Calculated properties

r²SCAN+rVV10 gives 2H delafossite CuAlO₂ a density of 5.18 g/cm³, an energy above competing phases of -20 meV/atom and a cohesive energy of 5.72 eV/atom. Experimentally, CuAlO2 (delafossite, R-3m) has a density of 5.06 g/cm³.

HSE06 hybrid DFT gives NH4BAsO4F [Cc] a theoretical band gap of 6.8 eV.

r2SCAN meta-GGA predicts that the (100) face of cubic PbPtSe [P2₁3] has a work function of 4.5 eV.

DD-r²SCANH with spin-orbit coupling predicts that monoclinic Na₂GeS₃ [P2₁/c] has a theoretical band gap of 4.6 eV.

HSE06 hybrid DFT predicts that triclinic Mg₇PtV₈O₁₆ [P1̄] has a formation energy of -2.4 eV per atom.

r2SCAN meta-GGA gives Ruddlesden-Popper La₂CoO₄ [I4/mmm] a theoretical least direct gap of 0.63 eV.

r2SCAN meta-GGA gives the (100) face of cubic Ga₄GeS₄ [Pa3̄] a surface energy of 0.7 J/m².

r²SCAN+rVV10 gives triclinic Pd(AsF₆)₂ [P1̄] a shear modulus of 16 GPa and a Young's modulus of 40 GPa.

the study of doping limits (r²SCAN+rVV10, against HSE06's band edges) predicts that tetragonal LaBiOS₂ [P4/nmm] has a n-type doping limit below the conduction-band bottom of -0.45 eV and a p-type doping limit above the valence-band top of 0.69 eV.

r2SCAN meta-GGA gives A15 Nb₃Al [Pm3̄n] a shear modulus of 32 GPa and a Young's modulus of 90 GPa.

r2SCAN meta-GGA predicts that tetragonal HfCuSiAs [P4/nmm] has a volume of 16 Å³ per atom.

r²SCAN+rVV10 predicts that triclinic Na₄FeO₄ [P1̄] has a formation energy of -1.7 eV per atom.

r2SCAN meta-GGA predicts that the (111̄) face of monoclinic Cs₁₂Hg₁₂GaSb₁₁Se₃₆ [Cm] has a surface energy of 0.1 J/m².

a hydrogen-like model (on r²SCAN+rVV10's band mass) predicts that a Kᵢ center in orthorhombic Sc₂TeS₂ [Immm] (remark: a hydrogen-like estimate) has a defect's donor level, below the conduction-band bottom of 0.03 eV and a defect's deepest level, from the nearer band edge of 0.03 eV.

HISS gives monoclinic Sr₅Ca₃Si₄ [Pm] a theoretical band gap by HISS of 0.96 eV and a theoretical excess of the least direct gap over the band gap by HISS of 0.00 eV.

r2SCAN meta-GGA gives tetragonal MnFeAl [P4/nmm] a formation energy of -0.2 eV per atom.